We ran PBE0@PBE on Bi₄ZnCdS₈ (space group #82) (remark: doubtful: the step to a band edge, which was taken from another method's bands, may not hold here) and found that its theoretical band-gap energy is 2.42 eV.

We ran DFT-PBE on the (11-20) face of θ-TaN (film thickness 7.3 Å) and found that its electronic density of states near the Fermi level (within about 0.2 eV) is 0.535 states/eV per atom.

We ran HSE06@PBE on the (100) surface of Ga3P2As (space group Imm2) (7.8 Å film) and found that its theoretical band-gap energy is 1.82 eV.

We ran r²SCAN+rVV10 on an atomically thin sheet of GeBiSbTe₄ (space group #160) (1-layer) (remark: doubtful) and found that its conduction band minimum below the vacuum level is 4.08 eV.

We ran r²SCANh on Sb substituting for S in BaPbS2 (space group R-3m) (1 in 14) and found that its theoretical largest energy gap near the Fermi level is 1.400 eV, its theoretical energy separation between the highest filled and lowest empty states is 0.690 eV, its cell spin magnetic moment is 1 μ_B and its maximum spin magnetic moment on a single atom is 0.243 μ_B.

When the (1 0 1) face of CuO (space group #131) (film thickness 5.0 Å) is calculated with DFT-PBEsol, the electronic density of states near the Fermi level (within about 0.2 eV) is 0.665 states/eV per atom.

When Cs3TlPb4Br12 (space group Pm) is calculated with revPBE, the electron effective mass is 0.66 m0.

We ran DFT-r2SCAN on a thin (110)-oriented layer of Ge₂N₂O (ca. 9 Å thick, outermost nitrogen exchanged for phosphorus) and found that its IP is 5.74 eV.

When a (001) film of PbS (about 12 Å thick, with Hg for the outermost Pb) is calculated with rev-vdW-DF2, the electronic density of states near the Fermi level (within about 0.2 eV) is 0.442 states/eV per atom.

We ran DFT-PBEsol on the (010) surface of Li3Al2GaO6 (space group C2/m) (4.3 Å film) and found that its IP is 5.46 eV.

We ran DFT-PBEsol on the (1 0 0) face of PtNiGe₂ (space group #31) (film thickness 7.2 Å) and found that its electronic density of states near the Fermi level (within about 0.2 eV) is 0.471 states/eV per atom.

When scandium substituting for zirconium (Sc_Zr) in ordered Hf₀.₆Zr₀.₄N (space group #166) (25% Sc doping) is calculated with r²SCAN+SOC, the electronic density of states near the Fermi level (within about 0.4 eV) is 0.286 states/eV per atom.

When the (1 0 0) face of LaFeSi (space group #129) (film thickness 6.1 Å) is calculated with DFT-PBEsol (remark: doubtful), the mean nearest-neighbour distance is 2.430 Å, the distance between the top and bottom atomic planes of the slab is 4.503 Å and the min. internuclear distance is 2.248 Å.

When TiSiO₄ (space group #13) is calculated with SevenNet-0 (machine-learned potential), the B0 is 205 GPa.

We ran DFT-PBE on the (0001) face of hexagonal TaSi₂ (film thickness 10.9 Å) and found that its vacuum work function is 4.17 eV. Measurements on TaSi2 (P6222) find a work function of 4.71 eV (298 K).

We ran DFT-r2SCAN on the (1 1 1) face of Pd (space group #225) (film thickness 6.8 Å) and found that its electronic density of states near the Fermi level (within about 0.2 eV) is 2.242 states/eV per atom.

We ran DFT-PBEsol on gallium substituting for germanium (Ga_Ge) in HfGeO₄ (space group #65) (at a (010) biaxial strain of -0.8% (ordered structure's axes), site fraction 1/4) and found that its theoretical largest energy gap near the Fermi level is 2.208 eV and its theoretical energy separation between the highest filled and lowest empty states is 0.000 eV.

When a thin (100)-oriented layer of ReCoB (ca. 8 Å thick, outermost cobalt exchanged for gold) is calculated with DFT-r2SCAN, the vacuum work function is 5.31 eV.

When a neutral phosphorus monovacancy (V_P) in InAl₂N₂P (space group #156) (pure-element reservoirs, 24-atom supercell) is calculated with LAK (remark: doubtful: it includes the strain energy of another functional's geometry), the E_form is 2.77 eV.

We ran DFT-PBE on the (0 0 1) face of scheelite-type SrMoO₄ (space group #88) (film thickness 12.2 Å) and found that its IP is 7.17 eV.

When the (1 0 0) face of TiVO₄ (space group #31) (film thickness 3.7 Å) is calculated with DFT-PBEsol, the vacuum work function is 4.59 eV.

We ran DFT-r2SCAN on the (1 0 0) face of TiWO₅ (space group #31) (film thickness 3.8 Å) and found that its IP is 7.21 eV.

When the (10-10) face of Sc₂AlN₃ (space group #164) (film thickness 10.7 Å) is calculated with DFT-PBEsol, the theoretical Eg^dir is 1.022 eV.

When ordered W₀.₃₇₅Mo₀.₆₂₅N (space group #8) is calculated with DFT-PBE, the electronic density of states near the Fermi level (within about 0.4 eV) is 0.400 states/eV per atom.